Calculated properties

NaTlNbCl6 [P-31c] by HSE06 -> computed minimum direct energy gap 1.39 eV
ThB12H12 [Cc] by HSE06 -> computed minimum direct energy gap 1.06 eV, computed Eg (with SOC) 0.89 eV
PbCd(SeO4)2 [R-3] by r2SCAN -> computed minimum direct energy gap 4.10 eV, computed Eg (with SOC) 3.73 eV
Pu2TeCl2 [R-3m] by HSE06 -> computed minimum direct energy gap 0.71 eV
CoFe2(PO4)3 [R-3c] by HSE06 -> computed minimum direct energy gap 1.80 eV
K2AgInF6 [R-3] by HSE06 -> computed minimum direct energy gap 3.96 eV, computed Eg (with SOC) 3.88 eV
BaMn2O4 [P21/m] by r2SCAN+U -> computed minimum direct energy gap 1.67 eV
La2Nb3O8S2 [Pnnm] by HSE06 -> computed minimum direct energy gap 1.53 eV, computed Eg (with SOC) 1.53 eV
strontium nitride hydride [R-3m] by GW (G0W0 from r2SCAN) -> computed minimum direct energy gap 2.98 eV, QP renormalization factor Z_VBM 0.71, quasiparticle weight at the conduction band minimum 0.80, computed Eg (with SOC) 2.98 eV, computed minimum vertical band gap in the presence of SOC 2.98 eV
LiGdUF8 [I-4] by HSE06 -> computed minimum direct energy gap 3.47 eV
Ra2NbVO6 [I4/mmm] by HSE06 -> computed minimum direct energy gap 1.92 eV, computed Eg (with SOC) 1.86 eV
sodium pentasulfide [Pnma] by r2SCAN -> computed minimum direct energy gap 2.00 eV
RaCoPoO6 [C2] by r2SCAN+U -> computed minimum direct energy gap 1.82 eV, computed Eg (with SOC) 1.80 eV
RbYGeS3 [P21/m] by HSE06 -> computed minimum direct energy gap 1.85 eV, computed Eg (with SOC) 1.74 eV
C5H4OS3 [P2_1/c] by HSE06 -> computed minimum direct energy gap 3.64 eV, computed Eg (with SOC) 3.57 eV
beta-K2SO4-type potassium selenate by HSE06 -> computed minimum direct energy gap 5.99 eV, computed Eg (with SOC) 5.99 eV
MgSbS2Br [C2/m] by HSE06 -> computed minimum direct energy gap 2.69 eV, computed Eg (with SOC) 2.58 eV, computed minimum vertical band gap in the presence of SOC 2.64 eV
Fr2KRhF6 [Fm-3m] by HSE06 -> computed minimum direct energy gap 4.62 eV, computed Eg (with SOC) 4.50 eV, computed minimum vertical band gap in the presence of SOC 4.50 eV
Na3Y2NpSe6 [C2/m] by HSE06 -> computed minimum direct energy gap 2.14 eV
Zn2Ti3O8 [P63mc] by r2SCAN -> computed minimum direct energy gap 2.79 eV
Li10N3Cl [P-6m2] by HSE06 -> computed minimum direct energy gap 2.83 eV, computed Eg (with SOC) 2.50 eV
LiCaCeCl6 [P-31c] by HSE06 -> computed minimum direct energy gap 4.81 eV
Fr2KYI6 [Fm-3m] by r2SCAN+rVV10 -> computed minimum direct energy gap 3.69 eV, computed Eg (with SOC) 3.47 eV, computed minimum vertical band gap in the presence of SOC 3.47 eV
Tl3TeCl [C2/m] by HSE06 -> computed minimum direct energy gap 1.43 eV, computed Eg (with SOC) 1.17 eV, computed minimum vertical band gap in the presence of SOC 1.21 eV